DFT results

Calculations on the Sb$_\text{S}$ defect (site 1 of 3) in monoclinic ordered ZnS$_{0.5}$Se$_{0.5}$ (Pm, #6) (site fraction 1/6) with HLE17 (remark: doubtful: the moment doesn't fit the electron count, so bands are partly filled on this k-mesh) yield a cell spin magnetic moment of 0.762 Bohr magnetons and a maximum local spin moment of 0.231 Bohr magnetons.
Calculations on monoclinic BiSb$_{3}$S$_{3}$Te$_{3}$ (Pm, #6) with HSE06+D3 yield an avg. interlayer spacing of 10.10 Å.